compound, case, functional, remark, result
"InGaZnO4 (amorphous, quench rate = 270 K/ps)", "O atom (bonded to 2 In and 2 Zn; 3.48 Å from the defect) at interstitial H (charge +1; as a hydroxyl; nearest metals Zn at 2.6 Å, In at 2.6 Å, In at 2.7 Å, Zn at 2.9 Å and Ga at 3.2 Å)", r2SCAN meta-GGA, such values missed their lab check; a learned potential made the glass; includes a lasting rearrangement of the glass, ¹⁷O NMR quadrupolar coupling parameter C_Q 2.95 MHz; asymmetry parameter η of the electric field gradient tensor 0.57
amorphous Ga2O3 (a-Ga2O3), "O atom (bonded to 3 Ga at 1.85 to 2.00 Å) (the higher in coupling of 2 such), defect-free, quenched sample 5", HSE06 on r²SCAN geometries, such values missed their lab check; a learned potential made the glass, ¹⁷O NMR quadrupolar coupling parameter C_Q 6.42 MHz